WReSSe3 (Pmn21) was studied in rev-vdW-DF2, where its formation energy equals -0.43 eV/atom. ThCr2Si2-type SrCo₂Si₂ was studied in SevenNet-0 (machine-learned potential), where its formation energy equals -0.55 eV/atom. Within r2SCAN+D3(BJ), orthorhombic AlTe (Fmm2, #42) is found to have a formation energy of -0.42 eV/atom. tetragonal CdY₂Ag (P4/mmm, #123) was studied in WC, where its formation energy equals -0.37 eV/atom. Within rVV10, monoclinic PdSnSeS₂ (C2/m, #12) is found to have a formation energy of -0.38 eV/atom. tetragonal SrMgAl (P4/nmm, #129) was studied in HSE06, where its formation energy equals -0.15 eV/atom. Within MS2, rhombohedral LiRuF₆ (R3̄, #148) (remark: doubtful: it includes the strain energy of another functional's geometry) is found to have a formation energy of -2.04 eV/atom. Within r2SCAN+SOC, tetragonal BaZn₂AgSi (I4mm, #107) is found to have a formation energy of -0.27 eV/atom. Within AM05, NbPd4 (I4/m) is found to have a formation energy of -0.39 eV/atom. Within r2SCAN+rVV10, orthorhombic La₂NiSn₃ (Pmm2, #25) is found to have a formation energy of -0.71 eV/atom. monoclinic Li₂AcBSeS₃ (Cm, #8) was studied in PBEsol, where its formation energy equals -1.33 eV/atom. Within r²SCAN, Ta4Nb4MnFe (Cmmm) is found to have a formation energy of 0.02 eV/atom.